DFT results

Within DFT-r2SCAN, hexagonal Ca5V3O12(O2) (space group #176) is found to have an electronic DOS at the Fermi energy of 0.050 per eV per atom. trigonal HfCo3Al2 (space group #164) was studied in DFT-r2SCAN, where its electronic DOS at the Fermi energy equals 0.26 per eV per atom. Within DFT-r2SCAN, orthorhombic Sr2LaPd4Ge4 (space group #71) is found to have an electronic DOS at the Fermi energy of 0.47 per eV per atom. Within DFT-r2SCAN, monoclinic Hf3Ti2In4 (space group #12) is found to have an electronic DOS at the Fermi energy of 0.50 per eV per atom.